Formula, Space group, Case, Method, Lattice strain Δd/d0 of the (0001) planes [%]
Hf3Zr3CoBi2, P-62m, -0.5% biaxial strain in the (0001) plane, r2SCAN meta-GGA, 0.485
Na4CdAs2 (sodium cadmium arsenide), "R-3m, no. 166", +2.4% equibiaxial strain in (0001), HSE06 hybrid DFT, -0.767
LaIrSbO6, "P312, no. 149", -4.5% equibiaxial strain in (0001), r2SCAN meta-GGA, 5.871
Fe4PtNi intermetallic, "P6/mmm, no. 191", +2% equibiaxial strain in (0001), DFT (PBEsol), -0.656
LaLiCdAs2 (lanthanum lithium cadmium arsenide), "P3m1, no. 156", +1.5% equibiaxial strain in (0001), HSE06 hybrid DFT, -0.995
SnGe3Si10, "R3m, no. 160", +1% equibiaxial strain in (0001), r2SCAN meta-GGA, -0.388
UBi2O6 (uranium bismuth oxide), "P-3m1, no. 164", +0.5% equibiaxial strain in (0001), r2SCAN meta-GGA, -0.513
W2Re2S5Te3, P3m1, -2% biaxial strain in the (0001) plane, r²SCAN+D3(BJ), 1.122
Ti2CoNiSi2 (titanium cobalt nickel silicide), "R3m, no. 160", +2% equibiaxial strain in (0001), r2SCAN meta-GGA, -2.179
CaYSe2 (calcium yttrium selenide), "R-3m, no. 166", +4.5% equibiaxial strain in (0001), r2SCAN meta-GGA, -3.840
TiWCSi, "R3m, no. 160", +1.2% equibiaxial strain in (0001), r2SCAN meta-GGA, -1.320
Sn5Ge10Pb, "P3m1, no. 156", -1% equibiaxial strain in (0001), r2SCAN meta-GGA, 0.440
K2GeF6 (potassium fluorogermanate), "P-3m1, no. 164", +1.2% equibiaxial strain in (0001), DFT (PBEsol), -0.697
Mg2Ga2S5, P-3m1, +1% biaxial strain in the (0001) plane, HSE06+D3, -0.439
In3Ga2AsSb4, "R3m, no. 160", +0.5% equibiaxial strain in (0001), r2SCAN meta-GGA, -0.262
CrNiF6 (chromium nickel fluoride), "R-3, no. 148", -2% equibiaxial strain in (0001), HSE06 hybrid DFT, 1.083